DFT results

formula & system & functional & result \\
\hline
gaseous TiEtCl⁺ & doublet, cation of: chloro(ethyl)titanium & ωB97X-D3(BJ) & Hirshfeld charge on the Ti atom 0.86 e; Hirshfeld charge on the ethyl ligand 0.22 e; Hirshfeld charge on the Cl atom -0.09 e; Hirshfeld spin population on the Ti atom 1.01; Hirshfeld spin population on the ethyl ligand -0.02; Hirshfeld spin population on the Cl atom 0.01 \\
gaseous TiEt⁺ & triplet, rearranged, cation of: ethyltitanium & ωB97X-D3(BJ) & Hirshfeld charge on the Ti atom 0.93 e; Hirshfeld spin population on the Ti atom 1.96 \\
gaseous TiMe & name: methyltitanium & ωB97X-D3(BJ) & Hirshfeld charge on the Ti atom 0.27 e; Hirshfeld charge on the methyl ligand -0.28 e; Hirshfeld spin population on the Ti atom 2.95; Hirshfeld spin population on the methyl ligand 0.05 \\
gaseous Ti(NHMe)(OMe)3 & name: trimethoxo(methylamido)titanium & ωB97X-D3(BJ) & Hirshfeld charge on the Ti atom 0.63 e; Hirshfeld charge on the methylamido ligand -0.10 e; least positive Hirshfeld charge on one methoxo ligand -0.18 e; most positive Hirshfeld charge on one methoxo ligand -0.17 e \\